crystal; symmetry; functional; result; experiment
Ho2SnTe (holmium tin telluride); I41/amd; HSE06; "calculated density 8.19 g/cm3; decomposition energy (negative if stable) -7 meV/atom"; -
W2As3 (tungsten arsenide); C2/m; r²SCAN+rVV10; "calculated density 11.38 g/cm3; decomposition energy (negative if stable) -32 meV/atom; atomization energy per atom 5.31 eV atom⁻¹; DOS at the Fermi level 0.34 per eV per atom"; -
Nb2Cu2Ga3 intermetallic; Cmcm; r2SCAN; "calculated density 8.35 g/cm3; atomization energy per atom 4.40 eV atom⁻¹; DOS at the Fermi level 0.401 per eV per atom"; -
Ti6ON5; C2/m; r2SCAN; "calculated density 5.41 g/cm3; decomposition energy (negative if stable) 3 meV/atom; atomization energy per atom 6.66 eV atom⁻¹; DOS at the Fermi level 0.49 per eV per atom"; -
Cr4Sn3Sb(PO4)8; Cm; r²SCAN+U; "calculated density 4.09 g/cm3; decomposition energy (negative if stable) 99 meV/atom; DOS at the Fermi level 0.18 per eV per atom"; -
Zr4PdCu3; Pmm2; r2SCAN; "calculated density 7.67 g/cm3; decomposition energy (negative if stable) 41 meV/atom; atomization energy per atom 5.08 eV atom⁻¹; DOS at the Fermi level 0.73 per eV per atom"; -
BiCd2AlO6; R3; r²SCAN+rVV10; "calculated density 7.52 g/cm3; decomposition energy (negative if stable) 11 meV/atom; atomization energy per atom 4.33 eV atom⁻¹"; -
Zr15N16 (zirconium nitride); P-1; r2SCAN; "calculated density 6.91 g/cm3; decomposition energy (negative if stable) 10 meV/atom; atomization energy per atom 7.14 eV atom⁻¹; DOS at the Fermi level 0.29 per eV per atom"; -
1:2 ordered perovskite barium magnesium niobium oxide; -; r²SCAN+rVV10; "calculated density 6.25 g/cm3; decomposition energy (negative if stable) -67 meV/atom; atomization energy per atom 6.47 eV atom⁻¹"; density = 6.211 g/cm³ (perovskite, theoretical density from lattice constants)
CuAlCr4S8 (copper aluminum chromium sulfide); F-43m; r2SCAN; "calculated density 3.76 g/cm3; decomposition energy (negative if stable) -35 meV/atom; atomization energy per atom 4.29 eV atom⁻¹"; -
Y24Al7RuO48; Cm; r2SCAN; "calculated density 5.05 g/cm3; decomposition energy (negative if stable) 44 meV/atom; atomization energy per atom 6.97 eV atom⁻¹"; -
Gd7Ni8AlO16 (gadolinium nickel aluminum oxide); P-1; HSE06; "calculated density 6.32 g/cm3; decomposition energy (negative if stable) 176 meV/atom"; -
LiMgAs (lithium magnesium arsenide); F-43m; r2SCAN; "calculated density 3.00 g/cm3; decomposition energy (negative if stable) 323 meV/atom; atomization energy per atom 2.62 eV atom⁻¹"; -
FeRh4Ge2; R-3m; r2SCAN; "calculated density 10.08 g/cm3; decomposition energy (negative if stable) -24 meV/atom; atomization energy per atom 5.34 eV atom⁻¹; DOS at the Fermi level 0.29 per eV per atom"; -
KScHBP2O9; P-1; r2SCAN; "calculated density 2.79 g/cm3; decomposition energy (negative if stable) -10 meV/atom; atomization energy per atom 5.70 eV atom⁻¹"; -
Ba8CoNb7O28 (barium cobalt niobium oxide); Cm; HSEsol; "calculated density 4.35 g/cm3; decomposition energy (negative if stable) 161 meV/atom"; -
Ba5Zn5In; P-6m2; r2SCAN; "calculated density 5.32 g/cm3; decomposition energy (negative if stable) 4 meV/atom; atomization energy per atom 2.09 eV atom⁻¹; DOS at the Fermi level 0.67 per eV per atom"; -
Ca2CoOsSi2 (calcium cobalt osmium silicide); P-4m2; r2SCAN; "calculated density 5.56 g/cm3; decomposition energy (negative if stable) -6 meV/atom; atomization energy per atom 4.91 eV atom⁻¹; DOS at the Fermi level 0.51 per eV per atom"; -
Pm2InTe (promethium indium telluride); Cmcm; r²SCAN+rVV10; "calculated density 7.26 g/cm3; decomposition energy (negative if stable) -15 meV/atom; DOS at the Fermi level 0.49 per eV per atom"; -
HgPt2Se3; P-3m1; r²SCAN+rVV10; "calculated density 10.92 g/cm3; decomposition energy (negative if stable) -54 meV/atom; atomization energy per atom 3.94 eV atom⁻¹; DOS at the Fermi level 0.11 per eV per atom"; density = 10.9 g/cm³ (jacutingaite, synthetic)
Zn35FeO36; P3m1; r2SCAN; "calculated density 5.69 g/cm3; decomposition energy (negative if stable) 6 meV/atom; atomization energy per atom 3.83 eV atom⁻¹; DOS at the Fermi level 0.09 per eV per atom"; -
Ca2Cu3; Cmcm; r2SCAN; "calculated density 4.26 g/cm3; decomposition energy (negative if stable) 27 meV/atom; atomization energy per atom 3.26 eV atom⁻¹; DOS at the Fermi level 0.46 per eV per atom"; -
RbLiCeO3; Cmcm; r2SCAN; "calculated density 4.74 g/cm3; decomposition energy (negative if stable) -7 meV/atom; atomization energy per atom 5.19 eV atom⁻¹"; -
CaPd3Au2 intermetallic; P6/mmm; r2SCAN; "calculated density 11.00 g/cm3; decomposition energy (negative if stable) -5 meV/atom; atomization energy per atom 4.02 eV atom⁻¹; DOS at the Fermi level 0.45 per eV per atom"; -